Calculated properties

We ran HSE06 hybrid DFT on TiP2Se6 (R3) and found that its theoretical direct band gap is 2.00 eV and its theoretical band gap with SOC is 1.91 eV. When MgGaRhO4 (Imma) is calculated with r2SCAN meta-GGA, the theoretical direct band gap is 1.06 eV. We ran HSE06 hybrid DFT on C16H15BrN2OS2 (P-1) and found that its theoretical direct band gap is 2.96 eV and its theoretical band gap with SOC is 2.86 eV. When CsAu3Te2 (P-3m1) is calculated with HSE06 hybrid DFT, the theoretical direct band gap is 2.70 eV, the theoretical band gap with SOC is 2.28 eV and the theoretical direct gap Eg,dir with spin-orbit coupling included is 2.39 eV.